## SrGeS2 in R-3m
HSE06 results
calculated smallest direct gap: 2.353 eV

## Mg2SeTe in P4/mmm, tetragonal
HISS+SOC results
calculated smallest direct gap: 1.795 eV

## Cu2MgSeSiTe3 in Cm, monoclinic, biaxially strained by +2.25% in the (001) plane
HSE06 results
calculated smallest direct gap: 1.550 eV
energy relative to the unstrained cell: 5.219 meV/atom
mean in-plane stress, positive in tension: 1.374 GPa

## GeLi2S2Se2Sr in C2, monoclinic, biaxially strained by +1% in the (001) plane
RS-DDH results
calculated smallest direct gap: 3.022 eV

## AlO6ScY2 in C2/m, monoclinic
WC results
calculated smallest direct gap: 4.248 eV

## AlN4Sc2Y in R3m, rhombohedral
CAM-B3LYP results
calculated smallest direct gap: 5.814 eV

## CdBi2PbO6 in R3
LDA results
calculated smallest direct gap: 2.025 eV

## silicon carbide in C2/m, monoclinic, -3.6% [100] uniaxial strain, lateral dimensions fixed
r²SCAN results
calculated smallest direct gap: 0.952 eV
observed: unstrained SiC (cubic, F-43m): smallest direct gap 6.0 eV (300 K)

## CsH2KPt in R3m, rhombohedral, constrained to the CsRbPtH2 lattice
GGA-PBEsol results
calculated smallest direct gap: 2.443 eV

## monoclinic As2Se3 in P21/c, +1.5% biaxial strain in the (010) plane
HSE06+D3(BJ) results
calculated smallest direct gap: 2.297 eV
observed: unstrained As2Se3 (phase not stated): smallest direct gap 2.2 eV (single crystal, optical absorption and photoconduction)

## titanium orthosilicate in P6_3mc, hexagonal
GW (G0W0 from HSE06) results
calculated smallest direct gap: 7.682 eV

## CdS2Sn in C2/m, monoclinic, biaxially strained by -2.4% in the (001) plane
HSE06 results
calculated smallest direct gap: 1.222 eV

## C5Si4Ti in I-4, tetragonal, biaxially strained by +2.4% in the (001) plane
GFN1-xTB (tight binding) results
calculated smallest direct gap: 1.190 eV

## Ba2O6PtTi in Fm-3m, cubic, constrained to the Ba2ZrPtO6 lattice
LDA results
calculated smallest direct gap: 0.655 eV

## hafnium disulfide in R-3m, rhombohedral
HSEsol results
calculated smallest direct gap: 2.844 eV

## HfZrO4 in Pmmn, +1.5% shear strain between [010] and [100]
r²SCAN results
calculated smallest direct gap: 4.759 eV

## AlGaInP3 in P6_3mc, hexagonal
HSE06 results
calculated smallest direct gap: 1.890 eV

## Ca3N6TiZr2 in C2/m, monoclinic
GGA-PBEsol results
calculated smallest direct gap: 0.921 eV

## Pb2S3Zn in Immm, orthorhombic
HSE06 results
calculated smallest direct gap: 1.682 eV
hole mass (harmonic mean over directions): 0.278 m_e

## MoO5Sr2 in C2, monoclinic, external pressure of 6 GPa
HSE06 results
calculated smallest direct gap: 4.640 eV

## HfSi2GeO8 in Cmm2
HSE06 results
calculated smallest direct gap: 4.649 eV

## GaInN4Sc2 in P2/m, monoclinic, biaxially strained by +0.8% in the (001) plane
vdW-DF3-opt2 results
calculated smallest direct gap: 1.832 eV

## tungsten trioxide in P4/nmm, tetragonal, sheared by +1.5% between the [001] and [110] axes
r2SCAN0 results
calculated smallest direct gap: 2.792 eV
energy relative to the unstrained cell: 0.623 meV/atom
shear stress: 0.965 GPa
observed: unstrained WO3 (P21/c): smallest direct gap 3.5 eV (direct optical gap, photoelectrochemical)

## Pb3HgSn2S6 in C2/m
HISS+SOC results
calculated smallest direct gap: 0.659 eV